First-principles data

Q: What does HISS give for hafnium-site gold in m-hafnium dioxide (spin state with total moment 0 μB for defect charge -3 and 1 μB for defect charge -4) (remark: it has rearranged away from the named sites; one charge is never the lowest (negative U))?
A: The mass-weighted structural difference ΔQ = (Σ mi ΔR_i²)^½ between charge states -3 and -4 is 7.09 amu^½ Å and the maximum ionic displacement between the -3 and -4 charge states is 0.56 Å.